When KLaTe2(0001) deposited on rhombohedral InSe(0001) is calculated with r2SCAN+rVV10 with HSE06 band edges, the valence offset (film less substrate) is 1.55 eV and the conduction offset (film less substrate) is 2.39 eV.
When P-4m2 InGaAs2(112) [zincblende (110)] on P-4m2 InGaP2(100) [zincblende (110)], fit 3 is calculated with HSE06 (remark: not checked against measurements), the valence offset (film less substrate) is 0.49 eV and the conduction offset (film less substrate) is -0.71 eV.
When Lu2Ti2O7(110) deposited on ZnAl2S4(110) is calculated with r2SCAN+rVV10 with HSE06 band edges, the valence offset (film less substrate) is -1.65 eV and the conduction offset (film less substrate) is -0.79 eV.
We ran r2SCAN+rVV10 on Ga2AsP(100) [zincblende (110)] deposited on CuAlSe2(110) (remark: not checked against measurements) and found that its valence offset (film less substrate) is 0.01 eV and its conduction offset (film less substrate) is -0.12 eV.
When cubic ZnS(100) deposited on ZnGeP2(100), fit 2 is calculated with r2SCAN+rVV10 with HSE06 band edges (remark: not checked against measurements), the valence offset (film less substrate) is -0.80 eV and the conduction offset (film less substrate) is 0.74 eV.
We ran HSE06 on SiGe(110) deposited on CuInS2(110) (remark: not checked against measurements) and found that its valence offset (film less substrate) is 0.93 eV and its conduction offset (film less substrate) is 0.76 eV.
When Cu2MgSiS4(010) deposited on monoclinic BiVO4(110) is calculated with r2SCAN+rVV10 with HSE06 band edges, the valence offset (film less substrate) is 1.20 eV and the conduction offset (film less substrate) is 1.17 eV.
We ran r2SCAN+rVV10 with HSE06 band edges on BaTe3(001) deposited on PbZrO3(001) and found that its valence offset (film less substrate) is 0.49 eV and its conduction offset (film less substrate) is -1.66 eV.
We ran r2SCAN+rVV10 with HSE06 band edges on Cmce Bi2TeO6(010) on Pnma MoO3(100) and found that its valence offset (film less substrate) is 2.18 eV and its conduction offset (film less substrate) is 1.94 eV.
When P21/c As2Se3(010) on F-43m NdPdBi(110) is calculated with r2SCAN+rVV10 with HSE06 band edges (remark: 4f levels left out), the valence offset (film less substrate) is -1.14 eV and the conduction offset (film less substrate) is 0.61 eV.
When ZrSe3(001) deposited on Li3As(0001) is calculated with r2SCAN+rVV10 with HSE06 band edges, the valence offset (film less substrate) is -0.30 eV and the conduction offset (film less substrate) is -0.43 eV.
When TmOI(001) deposited on InGaN2(010) [wurtzite (10-10)] is calculated with r2SCAN+rVV10 with HSE06 band edges (remark: 4f levels left out), the valence offset (film less substrate) is -1.40 eV and the conduction offset (film less substrate) is 1.02 eV.